Computed values

formula; case; theory; remark; activation energy for defect diffusion (charge +2, 100–400 °C) [eV]
V_O defect in amorphous InGaZnO4 with a low density of 4.75 g/cm³; averaged over samples; HSE06 (relaxed in HSE06) + transition-state theory with r2SCAN prefactors; "a learned potential made the glass; not checked against measurements"; 1.61